We ran the RPA on the spins' coupling (on r2SCAN+U's orbitals) on orthorhombic MgO8Si2V3 (space group Cmcm) and found that its E_AFM − EFM (RPA) is -277 meV per magnetic atom.
When monoclinic Co5NiO12 (space group C2/m) is calculated with the RPA on the spins' coupling (on r2SCAN+U's orbitals), the E_AFM − EFM (RPA) is -55 meV per magnetic atom.
We ran the RPA on the spins' coupling (on r2SCAN+U's orbitals) on orthorhombic FOV (space group Pmn2_1) and found that its E_AFM − EFM (RPA) is 14 meV per magnetic atom.
When orthorhombic CrCuF8 (space group Cmcm) is calculated with the RPA on the spins' coupling (on r2SCAN+U's orbitals), the E_AFM − EFM (RPA) is -25 meV per magnetic atom.
We ran the RPA on the spins' coupling (on r2SCAN+U's orbitals) on monoclinic BaFe3MnO7 (space group C2) and found that its E_AFM − EFM (RPA) is -251 meV per magnetic atom.
We ran the RPA on the spins' coupling (on r2SCAN+U's orbitals) on rhombohedral MoO3Sc (space group R-3) and found that its E_AFM − EFM (RPA) is -256 meV per magnetic atom.
When tetragonal Mn2SiTe4 (space group P-4m2) is calculated with the RPA on the spins' coupling (on r2SCAN+U's orbitals), the E_AFM − EFM (RPA) is -372 meV per magnetic atom.
When AgMo3O6(PO4)2 (space group P21/m) is calculated with the RPA on the spins' coupling (on r2SCAN+U's orbitals) (remark: too small to rank the orders), the E_AFM − EFM (RPA) is -1 meV per magnetic atom.
We ran the RPA on the spins' coupling (on r2SCAN+U's orbitals) on monoclinic O3SiV (space group C2/c) and found that its E_AFM − EFM (RPA) is -141 meV per magnetic atom.
We ran the RPA on the spins' coupling (on r2SCAN+U's orbitals) on tetragonal AgAlMn2Te4 (space group I-4) and found that its E_AFM − EFM (RPA) is -30 meV per magnetic atom and its exchange coupling J through a single anion (RPA) is -7.4 meV.
We ran the RPA on the spins' coupling (on r2SCAN+U's orbitals) on triclinic Cl7FeSe (space group P1) (remark: too small to rank the orders) and found that its E_AFM − EFM (RPA) is 0.0 meV per magnetic atom.
When YOsO4 (space group Pc) is calculated with the RPA on the spins' coupling (on r2SCAN+U's orbitals), the E_AFM − EFM (RPA) is -244 meV per magnetic atom.